First-principles data

Ca2LuF7 (space group Imm2)
functional: HSE06
calculated bandgap: 8.45 eV

CsRh2As2 (space group I4/mmm)
functional: r2SCAN
E_f: -0.73 eV per atom

monoclinic BaBiO3 (space group C2/m)
functional: r²SCANh
E_f: -1.97 eV per atom

CaYAs (space group Pnma)
functional: PBE
calculated bandgap: 0.00 eV